Relaxed structures from a DFT study of Sn on Si's site at the Si core of the basal 90° Shockley partial in SiC (P63mc)

They can include metastable forms and reference structures, such as a clean host or a free molecule. Learned potentials proposed many of the starting structures, and made any amorphous part.

The defect in the dipole's cell (C448Si447Sn), relaxed in r2SCAN:
896
Lattice="19.5304 -20.1947 -1.4829 17.7455 20.1947 1.5496 0 0 12.3107" pbc="T T T"
C 7.011 -2.977 -0.085
Si 5.333 -2.252 -0.104
C 19.109 -17.97 -0.037
Si 20.905 -17.345 -0.037
C 20.987 -15.451 -0.012
C 15.693 -15.425 -0.016
Si 17.466 -14.801 -0.01
Si 22.778 -14.827 -0.005
C 17.501 -12.908 0.012
C 22.816 -12.922 0.022
Si 15.738 -12.276 0.013
Si 21.043 -12.287 0.02
Si 26.389 -12.315 0.046
C 10.431 -10.404 0.026
C 15.736 -10.397 0.032
C 21.052 -10.392 0.04
Si 13.963 -9.778 0.033
Si 19.272 -9.761 0.041
Si 24.619 -9.749 0.05
C 8.648 -7.946 0.005
Si 10.421 -7.353 0.037
C 31.813 -5.317 0.027
Si 6.934 -4.849 -0.033
Si 28.178 -4.575 0.038
C 33.738 -2.812 -0.009
C 28.167 -2.6 0.003
Si 31.969 -2.15 -0.024
C 26.399 -10.397 0.052
C 13.941 -7.899 0.051
C 19.249 -7.865 0.061
C 24.615 -7.833 0.066
C 29.973 -7.825 0.052
Si 15.696 -7.258 0.06
Si 21.021 -7.234 0.067
Si 26.399 -7.18 0.067
C 10.412 -5.504 0.061
C 15.643 -5.375 0.086
C 20.966 -5.343 0.089
C 26.383 -5.259 0.082
Si 12.139 -4.817 0.085
Si 17.391 -4.728 0.092
Si 22.735 -4.699 0.097
C 12.083 -2.932 0.133
C 17.276 -2.835 0.116
C 22.617 -2.807 0.127
Si 15.48 -2.218 0.126
Si 20.79 -2.19 0.121
Si 26.218 -2.074 0.135
C 20.571 -0.304 0.14
Si 18.764 0.323 0.13
Si 10.32 -2.405 0.156
C 15.252 -0.333 0.153
Si 13.425 0.279 0.199
Si 24.002 0.33 0.198
C 25.828 -0.206 0.303
C 9.896 -0.572 0.452
C 8.309 -0.556 1.1
C 29.633 -0.198 1.307
C 4.438 -2.874 1.447
Si 7.89 -2.389 1.441
Si 2.714 -2.213 1.449
C 2.933 -0.317 1.409
Si 4.76 0.294 1.363
Si 31.42 0.385 1.424
C 4.94 2.184 1.428
Si 6.779 2.768 1.437
Si 18.252 -17.333 1.504
C 23.659 -15.471 1.53
C 18.332 -15.441 1.525
Si 14.838 -14.777 1.527
Si 20.113 -14.812 1.53
C 14.86 -12.894 1.549
Si 7.767 -7.346 1.538
C 7.779 -5.491 1.521
C 31.001 -2.76 1.529
Si 34.672 -2.185 1.523
Si 29.21 -2.053 1.502
C 34.884 -0.292 1.486
Si 36.687 0.333 1.498
C 31.597 2.274 1.495
Si 33.369 2.882 1.508
C 6.821 4.677 1.494
C 28.179 4.865 1.538
Si 29.952 5.45 1.539
Si 10.429 10.439 1.544
C 15.8 12.31 1.53
C 21.098 12.288 1.533
Si 17.584 12.933 1.527
Si 22.87 12.891 1.534
Si 12.242 12.975 1.528
C 17.645 14.825 1.505
C 22.908 14.767 1.51
Si 14.1 15.485 1.502
Si 19.435 15.454 1.5
C 19.556 17.35 1.468
Si 17.812 17.996 1.468
C 20.153 -12.914 1.554
C 25.489 -12.946 1.577
Si 13.094 -12.271 1.551
Si 18.385 -12.283 1.555
Si 23.713 -12.296 1.567
C 13.089 -10.404 1.567
C 18.389 -10.395 1.575
C 23.725 -10.391 1.584
Si 11.315 -9.8 1.567
Si 16.614 -9.765 1.576
Si 21.942 -9.756 1.583
Si 27.291 -9.748 1.595
C 11.303 -7.94 1.577
C 16.587 -7.875 1.596
C 21.927 -7.853 1.602
C 27.296 -7.82 1.602
Si 13.054 -7.295 1.592
Si 18.351 -7.244 1.603
Si 23.706 -7.213 1.608
Si 29.079 -7.171 1.59
C 13.019 -5.422 1.62
C 18.293 -5.356 1.626
C 23.664 -5.314 1.63
C 29.093 -5.236 1.578
Si 9.542 -4.914 1.601
Si 14.752 -4.751 1.629
Si 20.052 -4.716 1.633
Si 30.925 -4.661 1.563
Si 25.444 -4.649 1.632
C 10.508 2.086 1.648
Si 12.301 2.77 1.648
Si 17.693 2.837 1.643
Si 28.21 3.012 1.555
C 12.235 4.673 1.605
C 17.611 4.727 1.612
C 22.92 4.76 1.608
Si 8.627 5.288 1.561
Si 14.019 5.332 1.604
Si 19.375 5.366 1.608
Si 24.652 5.476 1.609
C 8.636 7.22 1.555
C 13.991 7.24 1.579
C 19.337 7.259 1.583
C 24.633 7.336 1.59
C 29.957 7.321 1.559
Si 12.203 7.865 1.57
Si 17.557 7.881 1.578
Si 22.861 7.909 1.581
Si 28.187 7.936 1.565
C 12.206 9.779 1.551
C 17.549 9.772 1.557
C 22.851 9.778 1.562
Si 15.775 10.408 1.551
Si 21.085 10.403 1.555
Si 26.398 10.387 1.565
C 9.557 -3.084 1.666
C 14.65 -2.859 1.662
C 19.932 -2.823 1.657
C 25.348 -2.749 1.672
Si 12.867 -2.259 1.682
Si 18.123 -2.202 1.657
Si 23.479 -2.172 1.677
C 17.916 -0.317 1.671
C 23.203 -0.302 1.735
Si 16.102 0.309 1.683
Si 21.405 0.334 1.689
C 15.931 2.202 1.651
C 21.21 2.227 1.665
Si 22.941 2.867 1.662
C 12.576 -0.376 1.764
C 26.529 2.328 1.799
Si 10.704 0.187 1.892
Si 26.646 0.496 1.922
Si 7.492 0.208 2.747
Si 28.854 0.53 2.826
C 5.62 -0.358 2.874
C 19.11 -17.97 3.04
Si 20.906 -17.345 3.04
Si 6.934 -4.849 3.044
C 7.011 -2.977 2.993
Si 5.333 -2.252 2.973
C 32.244 -0.264 2.977
Si 2.075 0.322 2.957
Si 34.042 0.349 3.021
C 7.685 2.106 2.967
C 2.245 2.213 2.98
C 34.214 2.239 3.045
Si 4.058 2.827 2.975
Si 5.931 5.333 3.034
C 14.977 14.841 3.044
C 20.289 14.809 3.044
Si 22.07 15.424 3.04
Si 16.779 15.466 3.039
C 16.897 17.363 3.013
C 20.987 -15.451 3.065
C 15.695 -15.425 3.062
Si 17.467 -14.801 3.068
Si 22.779 -14.827 3.073
C 17.502 -12.908 3.09
C 22.816 -12.922 3.1
Si 15.739 -12.276 3.091
Si 21.043 -12.287 3.098
Si 26.389 -12.315 3.123
C 10.43 -10.413 3.101
C 15.737 -10.397 3.11
C 21.052 -10.392 3.117
C 26.399 -10.398 3.13
Si 13.964 -9.778 3.11
Si 19.272 -9.761 3.118
Si 24.619 -9.75 3.127
C 8.649 -7.946 3.083
C 13.941 -7.899 3.129
C 19.249 -7.865 3.138
C 24.615 -7.834 3.143
C 29.973 -7.825 3.13
Si 10.421 -7.352 3.115
Si 15.696 -7.258 3.138
Si 21.021 -7.234 3.145
Si 26.399 -7.18 3.145
C 10.412 -5.504 3.139
C 31.814 -5.318 3.105
Si 28.18 -4.578 3.116
C 33.739 -2.812 3.069
C 28.17 -2.605 3.084
Si 31.971 -2.151 3.054
C 29.047 2.38 3.061
Si 9.543 2.693 3.139
Si 30.792 2.938 3.052
C 9.527 4.627 3.118
C 14.933 4.711 3.149
C 25.543 4.831 3.131
C 30.818 4.814 3.072
Si 11.319 5.297 3.133
Si 16.706 5.354 3.146
Si 22.026 5.382 3.145
Si 27.3 5.468 3.089
C 11.31 7.221 3.111
C 16.669 7.253 3.121
C 21.992 7.269 3.122
C 27.294 7.331 3.097
Si 9.53 7.866 3.095
Si 14.883 7.874 3.115
Si 20.216 7.885 3.119
Si 25.519 7.927 3.117
C 9.537 9.788 3.083
C 14.881 9.773 3.093
C 20.205 9.769 3.098
C 25.513 9.785 3.108
Si 13.104 10.417 3.087
Si 18.436 10.405 3.092
Si 23.737 10.392 3.098
C 13.127 12.329 3.07
C 18.457 12.301 3.069
C 23.739 12.264 3.079
Si 14.92 12.945 3.065
Si 20.233 12.921 3.068
C 15.643 -5.375 3.164
C 20.965 -5.343 3.167
C 26.383 -5.259 3.16
Si 12.139 -4.817 3.162
Si 17.391 -4.728 3.169
Si 22.735 -4.701 3.177
C 12.083 -2.932 3.21
C 17.275 -2.836 3.194
C 22.615 -2.811 3.21
Si 10.32 -2.405 3.234
Si 15.48 -2.218 3.203
Si 20.788 -2.192 3.201
Si 26.221 -2.089 3.221
C 15.252 -0.333 3.231
C 20.567 -0.308 3.223
Si 18.762 0.322 3.211
C 13.241 2.171 3.2
C 18.588 2.214 3.19
C 23.865 2.254 3.19
Si 15.014 2.819 3.185
Si 20.335 2.851 3.191
Si 25.575 2.963 3.218
C 20.27 4.738 3.153
Si 13.425 0.279 3.276
Si 24.043 0.358 3.276
C 25.833 -0.242 3.397
C 9.896 -0.572 3.53
C 8.309 -0.556 4.178
C 29.64 -0.205 4.393
Si 4.76 0.294 4.441
C 4.438 -2.874 4.524
Si 7.89 -2.389 4.519
Si 2.714 -2.213 4.527
C 2.933 -0.317 4.487
Si 31.425 0.382 4.507
C 4.94 2.184 4.506
Si 6.779 2.768 4.515
C 19.556 17.35 4.545
Si 17.812 17.996 4.546
C 18.01 19.892 4.519
Si 18.255 -17.333 4.582
C 23.659 -15.471 4.608
C 18.334 -15.441 4.603
Si 14.837 -14.777 4.604
Si 20.114 -14.812 4.608
C 14.859 -12.894 4.626
C 20.153 -12.914 4.632
Si 13.093 -12.271 4.627
Si 18.385 -12.283 4.632
Si 23.713 -12.296 4.645
C 13.089 -10.405 4.644
Si 11.314 -9.804 4.642
Si 7.767 -7.346 4.615
C 7.779 -5.491 4.598
Si 30.926 -4.663 4.641
C 31.003 -2.763 4.608
Si 34.672 -2.186 4.601
Si 29.214 -2.057 4.582
C 34.885 -0.292 4.564
Si 36.688 0.333 4.575
C 31.608 2.271 4.58
Si 33.375 2.881 4.59
Si 28.175 3.015 4.605
C 6.821 4.677 4.571
C 28.18 4.866 4.615
Si 8.627 5.288 4.639
Si 29.951 5.449 4.615
C 8.636 7.22 4.633
C 29.955 7.32 4.635
Si 12.203 7.865 4.647
Si 28.18 7.923 4.638
C 12.206 9.779 4.628
C 17.549 9.772 4.635
C 22.856 9.769 4.639
Si 10.429 10.438 4.622
Si 15.775 10.408 4.628
Si 21.088 10.399 4.633
Si 26.399 10.387 4.644
C 15.8 12.31 4.607
C 21.099 12.285 4.611
Si 17.584 12.932 4.604
Si 22.871 12.89 4.612
Si 12.242 12.974 4.606
C 17.645 14.825 4.582
C 22.908 14.766 4.588
Si 14.1 15.485 4.58
Si 19.435 15.453 4.577
C 25.489 -12.946 4.655
C 18.389 -10.395 4.652
C 23.725 -10.391 4.661
Si 16.614 -9.765 4.653
Si 21.942 -9.757 4.661
Si 27.291 -9.749 4.672
C 11.302 -7.943 4.654
C 16.587 -7.875 4.674
C 21.927 -7.854 4.68
C 27.296 -7.821 4.68
Si 13.054 -7.296 4.669
Si 18.351 -7.244 4.68
Si 23.706 -7.215 4.686
Si 29.08 -7.172 4.668
C 13.018 -5.423 4.697
C 18.293 -5.357 4.704
C 23.663 -5.318 4.708
C 29.094 -5.238 4.656
Si 9.542 -4.914 4.679
Si 14.751 -4.752 4.707
Si 20.051 -4.717 4.711
Si 25.443 -4.654 4.712
C 9.557 -3.084 4.744
C 14.65 -2.859 4.74
C 19.929 -2.825 4.736
Si 18.122 -2.203 4.735
C 10.508 2.086 4.726
C 15.93 2.202 4.73
C 21.242 2.228 4.726
C 26.437 2.385 4.74
Si 12.3 2.77 4.725
Si 17.69 2.838 4.722
Si 22.982 2.873 4.725
C 12.235 4.673 4.682
C 17.61 4.727 4.69
C 22.919 4.76 4.687
Si 14.018 5.333 4.681
Si 19.375 5.367 4.686
Si 24.662 5.433 4.672
C 13.99 7.24 4.656
C 19.336 7.26 4.661
C 24.642 7.304 4.655
Si 17.556 7.881 4.656
Si 22.867 7.896 4.656
C 25.346 -2.759 4.753
Si 12.867 -2.259 4.759
Si 23.482 -2.164 4.75
C 12.575 -0.376 4.842
C 17.913 -0.318 4.75
C 23.214 -0.284 4.803
Si 16.101 0.309 4.762
Si 21.413 0.335 4.763
Si 10.704 0.187 4.969
Si 26.627 0.537 4.967
Si 7.492 0.208 5.825
Si 28.842 0.544 5.884
C 5.62 -0.358 5.952
Si 2.076 0.322 6.035
C 7.685 2.106 6.045
C 19.11 -17.97 6.119
Si 20.906 -17.345 6.119
C 20.987 -15.451 6.143
C 15.695 -15.424 6.138
Si 17.468 -14.801 6.145
Si 6.934 -4.849 6.122
C 7.011 -2.977 6.071
C 33.74 -2.813 6.147
Si 5.333 -2.252 6.051
Si 31.972 -2.152 6.133
C 32.248 -0.266 6.057
Si 34.044 0.348 6.1
C 2.245 2.213 6.058
C 34.221 2.238 6.124
C 29.022 2.391 6.117
Si 4.058 2.827 6.053
Si 30.781 2.942 6.12
C 30.817 4.816 6.148
Si 5.931 5.333 6.111
C 13.126 12.329 6.147
C 18.457 12.3 6.147
Si 14.92 12.945 6.143
Si 20.234 12.92 6.145
C 14.977 14.841 6.122
C 20.289 14.809 6.121
Si 22.07 15.424 6.118
Si 16.779 15.466 6.117
C 16.898 17.363 6.091
Si 22.779 -14.827 6.151
C 17.502 -12.908 6.167
C 22.816 -12.922 6.178
Si 15.739 -12.275 6.168
Si 21.043 -12.288 6.176
Si 26.389 -12.315 6.201
C 10.429 -10.413 6.177
C 15.737 -10.396 6.187
C 21.052 -10.393 6.195
C 26.399 -10.398 6.208
Si 13.964 -9.778 6.187
Si 19.272 -9.761 6.196
Si 24.619 -9.751 6.205
C 8.649 -7.946 6.158
C 13.941 -7.899 6.206
C 19.249 -7.865 6.216
C 24.615 -7.835 6.221
C 29.973 -7.826 6.208
Si 10.421 -7.352 6.191
Si 15.696 -7.259 6.216
Si 21.021 -7.234 6.222
Si 26.399 -7.183 6.222
C 10.412 -5.504 6.216
C 15.643 -5.375 6.241
C 20.965 -5.343 6.244
C 26.384 -5.264 6.237
C 31.814 -5.318 6.183
Si 12.139 -4.817 6.24
Si 17.39 -4.729 6.247
Si 28.18 -4.58 6.193
C 28.17 -2.607 6.159
Si 9.543 2.693 6.217
C 9.527 4.627 6.196
C 14.932 4.711 6.227
C 20.272 4.738 6.229
C 25.544 4.832 6.211
Si 11.319 5.297 6.211
Si 16.705 5.355 6.223
Si 22.028 5.381 6.222
Si 27.301 5.466 6.165
C 11.31 7.221 6.188
C 16.668 7.253 6.198
C 21.994 7.268 6.199
C 27.295 7.327 6.175
Si 9.53 7.866 6.173
Si 14.882 7.874 6.192
Si 20.217 7.885 6.196
Si 25.52 7.915 6.188
C 9.537 9.788 6.161
C 14.881 9.773 6.171
C 20.206 9.769 6.175
C 25.512 9.776 6.182
Si 13.104 10.417 6.165
Si 18.437 10.405 6.169
Si 23.738 10.388 6.175
C 23.739 12.262 6.156
Si 22.735 -4.699 6.252
C 12.083 -2.932 6.288
C 17.274 -2.837 6.272
C 22.615 -2.806 6.282
Si 10.32 -2.405 6.311
Si 15.479 -2.219 6.281
Si 20.788 -2.191 6.276
Si 26.223 -2.084 6.29
C 15.25 -0.334 6.309
C 20.57 -0.307 6.296
Si 18.764 0.321 6.286
C 13.24 2.171 6.277
C 18.599 2.215 6.262
C 23.865 2.257 6.269
Si 15.012 2.819 6.262
Si 20.351 2.85 6.259
Si 25.57 2.969 6.251
Si 13.424 0.279 6.354
Si 24.047 0.364 6.353
C 25.844 -0.228 6.461
C 9.896 -0.572 6.607
C 8.309 -0.556 7.256
C 29.626 -0.198 7.459
Si 4.76 0.294 7.519
C 4.438 -2.874 7.602
Si 7.89 -2.389 7.597
Si 2.714 -2.213 7.604
C 2.933 -0.317 7.565
C 34.886 -0.292 7.643
Si 31.419 0.385 7.578
C 4.94 2.184 7.584
C 31.608 2.273 7.645
Si 6.779 2.768 7.593
C 6.821 4.677 7.649
C 19.556 17.35 7.623
Si 17.813 17.996 7.624
C 18.01 19.892 7.597
Si 18.252 -17.333 7.66
C 23.659 -15.471 7.686
C 18.332 -15.441 7.681
Si 14.84 -14.774 7.68
Si 20.113 -14.812 7.686
C 14.861 -12.892 7.703
C 20.153 -12.914 7.71
C 25.489 -12.946 7.732
Si 13.095 -12.27 7.703
Si 18.385 -12.283 7.71
Si 23.713 -12.296 7.723
C 13.089 -10.404 7.721
C 18.389 -10.395 7.73
C 23.725 -10.391 7.739
Si 11.315 -9.8 7.717
Si 16.614 -9.765 7.731
Si 21.942 -9.757 7.739
C 11.303 -7.94 7.73
Si 7.767 -7.346 7.692
Si 13.054 -7.295 7.747
Si 29.08 -7.172 7.746
C 7.779 -5.491 7.675
C 29.093 -5.238 7.733
Si 30.925 -4.661 7.719
C 31.001 -2.761 7.685
Si 34.672 -2.186 7.679
Si 29.21 -2.054 7.656
Si 36.688 0.333 7.654
Si 33.376 2.881 7.661
Si 28.177 3.02 7.67
C 28.181 4.869 7.693
Si 8.627 5.288 7.716
Si 24.663 5.433 7.748
Si 29.952 5.452 7.691
C 8.636 7.219 7.711
C 13.99 7.24 7.734
C 19.336 7.259 7.737
C 24.642 7.304 7.73
C 29.955 7.321 7.712
Si 12.203 7.865 7.725
Si 17.556 7.881 7.733
Si 22.867 7.896 7.733
Si 28.181 7.924 7.716
C 12.206 9.778 7.706
C 17.549 9.772 7.712
C 22.856 9.769 7.717
Si 10.429 10.438 7.699
Si 15.775 10.408 7.706
Si 21.088 10.399 7.711
Si 26.399 10.387 7.718
C 15.8 12.31 7.685
C 21.099 12.285 7.688
Si 17.584 12.932 7.682
Si 22.871 12.89 7.689
Si 12.242 12.974 7.684
C 17.645 14.825 7.66
C 22.908 14.766 7.665
Si 14.101 15.484 7.658
Si 19.435 15.453 7.654
Si 27.291 -9.749 7.75
C 16.587 -7.876 7.751
C 21.927 -7.854 7.758
C 27.296 -7.821 7.758
Si 18.351 -7.244 7.758
Si 23.706 -7.215 7.763
C 13.019 -5.422 7.775
C 18.293 -5.357 7.781
C 23.663 -5.318 7.783
Si 9.542 -4.914 7.756
Si 14.751 -4.751 7.785
Si 20.051 -4.717 7.787
Si 25.443 -4.655 7.785
C 9.557 -3.084 7.821
C 14.65 -2.859 7.818
C 19.929 -2.825 7.811
C 25.346 -2.761 7.82
Si 12.867 -2.259 7.837
Si 18.122 -2.203 7.812
Si 23.483 -2.165 7.824
C 17.914 -0.318 7.825
Si 16.101 0.309 7.838
Si 21.413 0.335 7.837
C 10.508 2.086 7.804
C 15.93 2.202 7.804
C 21.243 2.228 7.801
C 26.439 2.385 7.766
Si 12.3 2.77 7.803
Si 17.69 2.837 7.793
Si 22.983 2.873 7.802
C 12.235 4.673 7.76
C 17.61 4.727 7.766
C 22.919 4.76 7.766
Si 14.018 5.333 7.759
Si 19.374 5.367 7.761
C 12.575 -0.376 7.92
C 23.214 -0.285 7.875
Si 10.704 0.187 8.047
Si 26.625 0.539 8.041
Si 7.492 0.208 8.902
C 5.62 -0.358 9.03
Si 28.843 0.554 8.959
C 7.011 -2.977 9.148
Si 5.333 -2.252 9.128
C 32.243 -0.263 9.132
Si 2.076 0.322 9.113
C 7.685 2.106 9.123
C 2.245 2.213 9.136
Si 4.058 2.827 9.131
C 19.109 -17.97 9.196
Si 20.905 -17.345 9.196
C 20.987 -15.451 9.221
C 15.694 -15.424 9.216
Si 17.467 -14.801 9.223
Si 22.778 -14.827 9.228
C 17.501 -12.908 9.245
Si 15.738 -12.275 9.246
C 8.648 -7.945 9.237
Si 6.934 -4.849 9.199
C 33.738 -2.812 9.224
C 28.168 -2.605 9.234
Si 31.97 -2.15 9.21
Si 34.041 0.349 9.176
C 34.214 2.239 9.202
C 29.05 2.399 9.17
Si 30.795 2.946 9.185
C 30.821 4.82 9.223
Si 5.931 5.333 9.189
Si 27.302 5.469 9.243
C 9.537 9.788 9.239
C 14.881 9.773 9.248
Si 13.104 10.417 9.242
Si 18.436 10.405 9.247
C 13.127 12.329 9.225
C 18.457 12.301 9.224
C 23.739 12.264 9.233
Si 14.92 12.945 9.221
Si 20.233 12.921 9.222
C 14.977 14.841 9.2
C 20.289 14.809 9.198
Si 22.07 15.424 9.195
Si 16.779 15.466 9.195
C 16.898 17.363 9.168
C 22.816 -12.922 9.255
Si 21.043 -12.287 9.253
Si 26.389 -12.315 9.279
C 10.431 -10.404 9.252
C 15.736 -10.396 9.266
C 21.052 -10.393 9.273
C 26.399 -10.398 9.285
Si 13.963 -9.778 9.265
Si 19.272 -9.761 9.274
Si 24.619 -9.75 9.283
C 13.94 -7.899 9.284
C 19.249 -7.866 9.294
C 24.615 -7.834 9.299
C 29.973 -7.825 9.286
Si 10.421 -7.353 9.269
Si 15.696 -7.258 9.293
Si 21.021 -7.234 9.3
Si 26.399 -7.181 9.3
C 10.412 -5.504 9.294
C 15.643 -5.375 9.319
C 20.965 -5.344 9.322
C 26.383 -5.26 9.315
C 31.813 -5.317 9.261
Si 12.139 -4.817 9.318
Si 17.391 -4.728 9.325
Si 22.735 -4.701 9.327
Si 28.18 -4.578 9.27
C 17.275 -2.836 9.349
C 18.588 2.214 9.333
C 23.868 2.253 9.35
Si 9.543 2.693 9.294
Si 15.014 2.819 9.339
Si 20.335 2.85 9.326
Si 25.579 2.961 9.285
C 9.527 4.627 9.274
C 14.932 4.711 9.304
C 20.269 4.738 9.304
C 25.546 4.83 9.29
Si 11.319 5.297 9.289
Si 16.706 5.354 9.3
Si 22.025 5.381 9.299
C 11.31 7.221 9.266
C 16.669 7.253 9.276
C 21.991 7.269 9.275
C 27.294 7.332 9.255
Si 9.53 7.866 9.25
Si 14.883 7.874 9.27
Si 20.216 7.885 9.273
Si 25.519 7.928 9.259
C 20.205 9.769 9.253
C 25.513 9.785 9.256
Si 23.737 10.392 9.252
C 12.083 -2.932 9.366
C 22.615 -2.811 9.355
Si 10.32 -2.405 9.389
Si 15.48 -2.218 9.359
Si 20.789 -2.192 9.352
Si 26.219 -2.094 9.359
C 15.252 -0.333 9.386
C 20.568 -0.309 9.369
Si 13.425 0.279 9.432
Si 18.762 0.321 9.361
Si 24.045 0.355 9.429
C 13.241 2.171 9.355
C 25.834 -0.252 9.521
C 9.896 -0.572 9.685
C 8.309 -0.556 10.333
C 29.627 -0.192 10.535
C 2.933 -0.317 10.643
Si 4.76 0.294 10.597
Si 18.251 -17.333 10.737
C 4.438 -2.874 10.68
Si 7.89 -2.389 10.674
Si 2.714 -2.213 10.682
Si 29.208 -2.05 10.732
C 34.884 -0.292 10.72
Si 36.687 0.333 10.731
Si 31.417 0.387 10.656
C 4.94 2.184 10.661
C 26.536 2.302 10.699
C 31.595 2.276 10.727
Si 6.779 2.768 10.671
Si 33.368 2.882 10.743
Si 28.214 3.015 10.723
C 6.821 4.677 10.727
C 17.645 14.825 10.738
C 22.908 14.767 10.743
Si 14.1 15.485 10.735
Si 19.435 15.453 10.732
C 19.556 17.35 10.701
Si 17.813 17.996 10.701
C 18.01 19.892 10.675
C 23.659 -15.471 10.763
C 18.332 -15.441 10.758
Si 14.836 -14.777 10.759
Si 20.113 -14.812 10.764
C 14.859 -12.894 10.781
C 20.153 -12.914 10.787
C 25.489 -12.946 10.81
Si 13.094 -12.271 10.783
Si 18.385 -12.283 10.788
Si 23.713 -12.296 10.8
C 13.088 -10.404 10.8
C 18.388 -10.395 10.808
C 23.725 -10.391 10.817
Si 11.314 -9.801 10.798
Si 16.614 -9.765 10.809
Si 21.942 -9.757 10.816
Si 27.291 -9.748 10.828
C 11.302 -7.94 10.809
C 16.587 -7.875 10.829
C 21.927 -7.853 10.835
C 27.296 -7.82 10.835
Si 7.767 -7.346 10.77
Si 13.054 -7.295 10.825
Si 18.351 -7.244 10.836
Si 23.706 -7.213 10.841
Si 29.079 -7.171 10.824
C 7.779 -5.49 10.753
C 29.092 -5.236 10.811
Si 9.542 -4.914 10.834
Si 30.924 -4.659 10.796
C 30.999 -2.758 10.762
Si 34.672 -2.185 10.757
C 12.235 4.673 10.838
C 17.611 4.727 10.844
C 22.92 4.759 10.843
C 28.182 4.869 10.771
Si 8.627 5.288 10.794
Si 14.018 5.332 10.837
Si 19.375 5.366 10.84
Si 24.651 5.477 10.807
Si 29.954 5.453 10.768
C 8.636 7.22 10.788
C 13.991 7.24 10.812
C 19.337 7.259 10.816
C 24.633 7.336 10.793
C 29.958 7.323 10.789
Si 12.203 7.865 10.803
Si 17.557 7.881 10.811
Si 22.861 7.909 10.807
Si 28.187 7.937 10.79
C 12.206 9.778 10.784
C 17.549 9.772 10.79
C 22.851 9.778 10.794
Si 10.429 10.438 10.777
Si 15.775 10.408 10.784
Si 21.085 10.403 10.788
Si 26.398 10.387 10.796
C 15.8 12.31 10.763
C 21.098 12.288 10.766
Si 17.584 12.933 10.76
Si 22.87 12.891 10.767
Si 12.242 12.975 10.762
C 13.019 -5.422 10.852
C 18.293 -5.356 10.859
C 23.663 -5.315 10.861
Si 14.751 -4.751 10.862
Si 20.052 -4.716 10.865
Si 25.444 -4.651 10.866
C 9.557 -3.084 10.899
C 14.65 -2.859 10.895
C 19.932 -2.823 10.89
C 25.348 -2.753 10.903
Si 12.867 -2.259 10.915
Si 18.123 -2.202 10.889
Si 23.48 -2.173 10.897
C 17.916 -0.317 10.903
C 23.206 -0.303 10.943
Si 16.102 0.309 10.916
Si 21.407 0.333 10.91
C 10.508 2.086 10.881
C 15.931 2.202 10.883
C 21.21 2.226 10.862
Si 12.301 2.77 10.881
Si 17.693 2.837 10.872
Si 22.941 2.865 10.863
C 12.576 -0.376 10.997
Si 10.704 0.187 11.125
Si 26.644 0.492 11.091
Si 7.492 0.208 11.98
Si 28.837 0.536 12.046
C 5.62 -0.358 12.107
C 32.243 -0.263 12.208
Si 2.075 0.322 12.19
C 7.685 2.106 12.2
C 2.244 2.213 12.213
Si 4.058 2.826 12.208
C 16.897 17.363 12.246
Si 34.041 0.349 12.253
C 34.213 2.239 12.279
C 29.01 2.389 12.273
Si 30.774 2.941 12.275
C 30.815 4.816 12.303
Si 5.931 5.333 12.267
Si 27.323 5.512 12.32
C 11.31 7.221 12.344
C 27.313 7.362 12.331
Si 9.53 7.866 12.328
Si 14.883 7.873 12.348
Si 25.52 7.92 12.343
C 9.537 9.788 12.317
C 14.881 9.773 12.326
C 20.205 9.77 12.331
C 25.511 9.782 12.337
Si 13.104 10.417 12.32
Si 18.436 10.405 12.325
Si 23.736 10.393 12.331
C 13.127 12.329 12.303
C 18.457 12.301 12.302
C 23.739 12.265 12.311
Si 14.92 12.945 12.298
Si 20.232 12.922 12.3
C 14.977 14.841 12.278
C 20.289 14.81 12.277
Si 22.07 15.425 12.273
Si 16.779 15.466 12.272
C 13.242 2.171 12.433
C 18.593 2.215 12.417
C 23.677 2.173 12.425
Si 9.544 2.693 12.372
Si 15.015 2.819 12.417
Si 20.342 2.849 12.414
Sn 25.578 2.97 12.404
C 9.527 4.627 12.351
C 14.933 4.711 12.382
C 20.272 4.738 12.384
C 25.544 5.035 12.36
Si 11.319 5.297 12.366
Si 16.707 5.354 12.378
Si 22.027 5.384 12.377
C 16.669 7.253 12.354
C 21.996 7.273 12.354
Si 20.218 7.886 12.351
C 18.01 19.892 13.752
